We ran DFT-r2SCAN on orthorhombic VFe2Pt6 (Fmmm, orthorhombic) and found that its V atomic magnetic moment μ(V) is -1.56 μ_B and its Fe atomic magnetic moment μ(Fe) is 3.31 μ_B.
When monoclinic MnSbPoO6 (Cc, monoclinic) is calculated with r2SCAN+U, the Mn atomic magnetic moment μ(Mn) is 3.34 μ_B.
When tetragonal MnPt12In3 (P4/mmm, tetragonal) is calculated with DFT-r2SCAN, the Mn atomic magnetic moment μ(Mn) is 4.07 μ_B.
We ran DFT-r2SCAN on tetragonal Am2GeMoO8 (I-4, tetragonal) and found that its Mo atomic magnetic moment μ(Mo) is 0.07 μ_B.
We ran r2SCAN+rVV10 on Tl2RhBr6 (Fm-3m) and found that its Rh atomic magnetic moment μ(Rh) is 0.47 μ_B and its Br atomic magnetic moment μ(Br) is 0.05 μ_B.
We ran DFT-r2SCAN on YZr2Zn9 (R-3m) and found that its Y atomic magnetic moment μ(Y) is 0.09 μ_B and its Zr atomic magnetic moment μ(Zr) is 0.60 μ_B.
When tetragonal ScTi4Co5 (P4/mmm, tetragonal) is calculated with DFT-r2SCAN, the Sc atomic magnetic moment μ(Sc) is -0.23 μ_B.
When Tl2Cu3RuF12 (C2/m) is calculated with r2SCAN+U, the Ru atomic magnetic moment μ(Ru) is 1.19 μ_B.
We ran r2SCAN+U on orthorhombic BiCr2GeO8 (Cmmm, orthorhombic) and found that its Cr atomic magnetic moment μ(Cr) is 2.18 μ_B.
We ran r2SCAN+U on Rb2Pu(PO4)2 (P-3) and found that its Pu atomic magnetic moment μ(Pu) is 3.60 μ_B.
When cubic AgCu3Co4O12 (Im-3, cubic) is calculated with r2SCAN+U, the Ag atomic magnetic moment μ(Ag) is 0.30 μ_B, the Cu atomic magnetic moment μ(Cu) is 0.02 μ_B, the Co atomic magnetic moment μ(Co) is 0.04 μ_B and the O atomic magnetic moment μ(O) is 0.12 μ_B.
When triclinic C32H28Cl4CuN6O2 (P-1, triclinic) is calculated with r2SCAN+rVV10, the Cu atomic magnetic moment μ(Cu) is 0.60 μ_B.
We ran DFT-r2SCAN on MoNi4Rh (C2/m) and found that its Mo atomic magnetic moment μ(Mo) is 0.07 μ_B and its Rh atomic magnetic moment μ(Rh) is 0.42 μ_B.
We ran DFT-r2SCAN on Ni14GaAs (P4/mmm) and found that its Ga atomic magnetic moment μ(Ga) is -0.03 μ_B.
When tetragonal TiTaCrRu (P4mm, tetragonal) is calculated with DFT-r2SCAN, the Ti atomic magnetic moment μ(Ti) is -0.28 μ_B, the Ta atomic magnetic moment μ(Ta) is -0.18 μ_B, the Cr atomic magnetic moment μ(Cr) is 1.27 μ_B and the Ru atomic magnetic moment μ(Ru) is 0.07 μ_B.
We ran DFT-r2SCAN on Ba3Sr2Ca3 (Pmmn) and found that its Sr atomic magnetic moment μ(Sr) is -0.04 μ_B.
We ran r2SCAN+rVV10 on tetragonal Pa6CCl15 (I4mm, tetragonal) and found that its C atomic magnetic moment μ(C) is -0.04 μ_B.
We ran DFT-r2SCAN on Fe4Rh5Cu (P4/mmm) and found that its Cu atomic magnetic moment μ(Cu) is 0.07 μ_B.
When monoclinic Ba5(AsO4)3S (P21/m, monoclinic) is calculated with DFT-r2SCAN, the S atomic magnetic moment μ(S) is 0.76 μ_B.
We ran r2SCAN+rVV10 on monoclinic C2H8Cl2N4NiS2 (Cc, monoclinic) and found that its Ni atomic magnetic moment μ(Ni) is 1.48 μ_B.
When orthorhombic Co3Ir (Cmmm, orthorhombic) is calculated with DFT-r2SCAN, the Ir atomic magnetic moment μ(Ir) is 0.74 μ_B.
When trigonal La6FeGe2S14 (P3, trigonal) is calculated with DFT-r2SCAN, the Fe atomic magnetic moment μ(Fe) is 3.46 μ_B.
When cubic V2Si2O7 (Fd-3m, cubic) is calculated with r2SCAN+U, the V atomic magnetic moment μ(V) is 1.58 μ_B.
We ran DFT-r2SCAN on CoPd2Au (P4/mmm) and found that its Co atomic magnetic moment μ(Co) is 2.25 μ_B and its Pd atomic magnetic moment μ(Pd) is 0.26 μ_B.
We ran DFT-r2SCAN on orthorhombic V2Ni3Rh3 (Pmmm, orthorhombic) and found that its V atomic magnetic moment μ(V) is -0.60 μ_B.
We ran r2SCAN+rVV10 on rhombohedral Ag3ThI8 (R-3m, rhombohedral) and found that its Ag atomic magnetic moment μ(Ag) is 0.08 μ_B.
When orthorhombic Co2Pt (Immm, orthorhombic) is calculated with DFT-r2SCAN, the Co atomic magnetic moment μ(Co) is 2.09 μ_B and the Pt atomic magnetic moment μ(Pt) is 0.41 μ_B.
When monoclinic Rb3UPu2Se6 (C2/m, monoclinic) is calculated with r2SCAN+rVV10, the U atomic magnetic moment μ(U) is 2.57 μ_B and the Pu atomic magnetic moment μ(Pu) is 4.91 μ_B.
When hexagonal Sc6CuSb2 (P-62m, hexagonal) is calculated with DFT-r2SCAN, the Cu atomic magnetic moment μ(Cu) is 0.10 μ_B and the Sb atomic magnetic moment μ(Sb) is -0.04 μ_B.
We ran DFT-r2SCAN on tetragonal Fe2Sc3B2N3 (I4/mmm, tetragonal) and found that its Fe atomic magnetic moment μ(Fe) is 1.65 μ_B and its B atomic magnetic moment μ(B) is -0.05 μ_B.
We ran DFT-r2SCAN on orthorhombic CaCuPuSe3 (Cmcm, orthorhombic) and found that its Cu atomic magnetic moment μ(Cu) is -0.04 μ_B and its Pu atomic magnetic moment μ(Pu) is 4.83 μ_B.
When trigonal K3Cu2NiF9 (P-3m1, trigonal) is calculated with r2SCAN+U, the Cu atomic magnetic moment μ(Cu) is 0.75 μ_B and the Ni atomic magnetic moment μ(Ni) is -1.71 μ_B.